At the rVV10 level, HfTe (P4/nmm) shows a C33 of 42.56 GPa, a C44 of 23.25 GPa and a polycrystalline Poisson's ratio ν (Hill average) of 0.248.

At the PBEsol level, Mg4Pt2PdAg (R-3m) shows a C33 of 202.4 GPa, a C44 of 26.38 GPa, a polycrystalline Poisson's ratio ν (Hill average) of 0.380, a vL (polycrystal) of 3.999 km/s, a shear sound speed (polycrystalline) of 1.758 km/s and a θD from elastic constants of 235.0 K.

According to PBEsol, Nb4W3C3N4 (P3m1) has a C33 of 843.2 GPa, a C44 of 224.3 GPa and a polycrystalline Poisson's ratio ν (Hill average) of 0.230.

At the r2SCAN level, Al4AsSb3 (I-42m) shows a C33 of 92.54 GPa, a C44 of 44.68 GPa, a polycrystalline Poisson's ratio ν (Hill average) of 0.256, an empirical-model Hv of 5.294 GPa, a vL (polycrystal) of 5.107 km/s and a shear sound speed (polycrystalline) of 2.924 km/s.

At the PBEsol level, Zr2NiAu3Al2 (P3m1) shows a C33 of 271.2 GPa, a C44 of 60.50 GPa and a polycrystalline Poisson's ratio ν (Hill average) of 0.323.

According to r2SCAN, LaAu3 (P6_3/mmc) has a C33 of 158.1 GPa, a C44 of 37.01 GPa, a polycrystalline Poisson's ratio ν (Hill average) of 0.365, a vL (polycrystal) of 3.000 km/s, a shear sound speed (polycrystalline) of 1.381 km/s and a θD from elastic constants of 163.6 K.

According to PBEsol, MoRu3 (P6_3/mmc) has a C33 of 630.1 GPa, a C44 of 184.2 GPa, a polycrystalline Poisson's ratio ν (Hill average) of 0.267, a vL (polycrystal) of 6.885 km/s, a shear sound speed (polycrystalline) of 3.884 km/s and a θD from elastic constants of 536.5 K.

At the PBEsol level, SrRuGe3 (P6_3/mmc) shows a C33 of 194.2 GPa, a C44 of 61.29 GPa, a polycrystalline Poisson's ratio ν (Hill average) of 0.249, a vL (polycrystal) of 5.085 km/s, a shear sound speed (polycrystalline) of 2.938 km/s and a θD from elastic constants of 364.2 K.